Computed values

Q: What does PET-MAD-S 1.6 (machine-learned potential) give for HfWSi(1 0 0) surface in Pnma (10.3 Å film)?
A: The surface energy γ is 3.40 J m⁻².

Q: What does r2SCAN give for ordered Cd0.2Hg0.8Te(0 1 0) surface in Imm2 (11.5 Å film)?
A: The surface energy γ is 0.16 J m⁻².

Q: What does r2SCAN give for the (10-10) surface of Y4Zn3Sn in R-3m (4.4 Å film)?
A: The surface energy γ is 1.15 J m⁻².

Task: estimate the r2SCAN+rVV10 result for Fe2Co3Ni4(1 0 0) surface in C2/m (10.0 Å film).
Answer: surface energy γ 3.04 J m⁻²

Q: What does PET-OMat-S (machine-learned potential) give for the (001) surface of MnCo2 in Cmcm (9.7 Å film)?
A: The surface energy γ is 2.43 J m⁻².

Task: estimate the WC result for Pt2PdNi3(11-20) surface in P3m1 (8.0 Å film) (remark: doubtful: it includes the strain energy of another functional's geometry).
Answer: surface energy γ 2.39 J m⁻²

Q: What does r2SCAN+SOC give for Sc3RhAu2(1 0 1) surface in P4/mmm (9.4 Å film)?
A: The surface energy γ is 1.60 J m⁻².

Q: What does r2SCAN give for La2FeSnO6(11-20) surface in R-3 (11.6 Å film) (remark: not the ground state)?
A: The surface energy γ is 0.69 J m⁻².

Q: What does PET-OMat-S (machine-learned potential) give for Pd4NiIn5(1 1 0) surface in P4/mmm (6.8 Å film)?
A: The surface energy γ is 0.75 J m⁻².

Q: What does N12 give for the (110) surface of Na4InBr5 in I4/m (13.5 Å film) (remark: doubtful: it includes the strain energy of another functional's geometry)?
A: The surface energy γ is 0.16 J m⁻².

Q: What does WC give for the (10-10) surface of Ca2Pd6Ge3 in P-62m (18.9 Å film) (remark: doubtful: it includes the strain energy of another functional's geometry)?
A: The surface energy γ is 1.13 J m⁻².

Q: What does r2SCAN give for Ti4TaRu3Cu2(11-20) surface in R3m (8.7 Å film)?
A: The surface energy γ is 2.17 J m⁻².

Task: estimate the AM05 result for the (110) surface of Cd2OS in Cmc21 (3.5 Å film) (remark: doubtful: it includes the strain energy of another functional's geometry).
Answer: surface energy γ 0.36 J m⁻²

Q: What does SevenNet-0 (machine-learned potential) give for the (100) surface of RbMgBi in P4/nmm (9.9 Å film)?
A: The surface energy γ is 0.30 J m⁻².

Q: What does r2SCAN give for Sr2PdAuIn4(0 1 0) surface in Amm2 (9.1 Å film)?
A: The surface energy γ is 0.88 J m⁻².

Task: estimate the r2SCAN result for the (10-10) surface of Y6Ga2Al in P-62m (6.7 Å film).
Answer: surface energy γ 1.07 J m⁻²

Q: What does PET-OMat-S (machine-learned potential) give for the (100) surface of VWRu in P4/nmm (6.1 Å film)?
A: The surface energy γ is 2.91 J m⁻².

Task: estimate the LDA result for Fe3Ni2(1 0 0) surface in Pmna (8.0 Å film) (remark: doubtful: it includes the strain energy of another functional's geometry).
Answer: surface energy γ 2.68 J m⁻²

Q: What does PBEsol give for the (001) surface of Li3Ba2TaN4 in C2/c (14.4 Å film)?
A: The surface energy γ is 0.91 J m⁻².

Task: estimate the HSE06 result for MgPtIn(1 0 0) surface in I4mm (8.7 Å film) (remark: doubtful: it includes the strain energy of another functional's geometry).
Answer: surface energy γ 1.23 J m⁻²

Task: estimate the HSE06 result for ZrTaC(1 1 0) surface in C2/m (12.1 Å film) (remark: doubtful: it includes the strain energy of another functional's geometry).
Answer: surface energy γ 2.93 J m⁻²

Q: What does LDA give for lithium superoxide(1 0 0) surface in Pbca (7.7 Å film) (remark: doubtful: it includes the strain energy of another functional's geometry)?
A: The surface energy γ is 0.65 J m⁻².

Q: What does rigid-ion Morse (force field) give for the (100) surface of Zn2Ge3O8 in C2/m (4.8 Å film)?
A: The surface energy γ is 0.87 J m⁻².

Q: What does PET-OMAD-S (machine-learned potential) give for Ta8Au(0 0 1) surface in I4/mmm (6.8 Å film)?
A: The surface energy γ is 2.79 J m⁻².